DFT results

crystal; space group; case; experimental value; functional; remark; work function [eV]
ScCd3(0001) slab; #194; 12.0 Å thick film; -; PBEsol; -; 4.0
TiVC2(11-20) slab; #166; 9.0 Å thick film; -; PBE; -; 4.0
anti-CdI2-type Ti2O; P-3m1; (10-10) surface, 7.7 Å film; -; PBE; -; 3.6
CoRuGeSi; P4mm; (110) surface, 8.8 Å film; -; PBEsol; -; 4.8
Cu2TlTe2(1 0 1) slab; #139; 7.8 Å thick film; -; PBE; -; 5.0
delta′-Ti2N(0 0 1) slab; #141; 11.0 Å thick film; -; PBE; -; 3.5
TaS2; -; freestanding sheet; -; r2SCAN; -; 5.2
Sn(1 1 1) slab; #225; 16.4 Å thick film; Sn (β (white), I41/amd): work function 4.42 eV (photoelectric); LDA; -; 4.2
MoRu(11-20) slab; #187; 8.2 Å thick film; -; PBEsol; -; 4.2
NbMo(1 1 0) slab; #141; 9.0 Å thick film; -; LDA; -; 4.6
face-centered cubic Tc(0 0 1) slab; -; 9.7 Å thick film; Tc (P63/mmc): work function 4.58 eV (polycrystal); PBE; -; 4.5
Th2Ag; -; film with its surfaces parallel to the (101) planes, roughly 9 Å in thickness, outermost Ag sites occupied by Hg; -; LDA; -; 3.8
CuAuSn; -; film with its surfaces parallel to the (001) planes, roughly 13 Å in thickness, outermost Sn sites occupied by Pb; -; PBEsol; doubtful; 4.2
1T-VS2; -; freestanding sheet, 2 monolayers; -; r²SCAN+D3(BJ); -; 5.6
orthorhombic PtSi; Pnma; (010) surface, 3.6 Å film; PtSi (Pnma): work function 5.4 eV (300 K); LDA; -; 5.1
PdNiSi2(0 0 1) slab; #11; 11.7 Å thick film; -; PBEsol; -; 4.6
Ag; R-3m; (0001) surface, 7.0 Å film; Ag (Fm-3m): work function 4.52 eV; PBE+D3; -; 4.6
Pd4Ni2Si3; Amm2; (010) surface, 21.2 Å film; -; PBEsol; -; 4.8
CaSn(0 1 0) slab; #63; 22.9 Å thick film; -; LDA; -; 2.8
Y5Ru2(0 0 1) slab; #15; 7.1 Å thick film; -; PBE; -; 2.6
Li2AuGa(1 1 0) slab; #216; 6.5 Å thick film; -; r2SCAN; -; 3.7
CaBe2Ge2; P4/nmm; (100) surface, 12.1 Å film; -; LDA; -; 4.1
Nb3Mo4; C2/m; (110) surface, 8.7 Å film; -; PBEsol; -; 4.3
NiZnSb; F-43m; (110) surface, 8.3 Å film; -; PBE; -; 4.4
ZrTaS4; P2/m; sheet, 1 layer; -; PBE+D3(BJ); -; 5.2
C4AsP3Te2; -; sheet; -; PBEsol; doubtful; 4.8
hcp Cu(0001) slab; -; 10.5 Å thick film; Cu (Fm-3m): work function 4.5 eV (photoelectric); vdW-DF-cx; -; 4.9
ε-Cu3Sn; Pmmn; (100) surface, 8.5 Å film; -; r2SCAN; -; 4.7
Hf2TiC3(0 0 1) slab; #71; 4.8 Å thick film; -; PBEsol; -; 3.6
Au4Ag(0 0 1) slab; #71; 7.4 Å thick film; -; PBE; -; 5.0
SrSi2(11-20) slab; #164; 5.9 Å thick film; -; PBEsol; -; 3.6
Ta2WSi6; C222; (001) surface, 6.5 Å film; -; r2SCAN; -; 4.0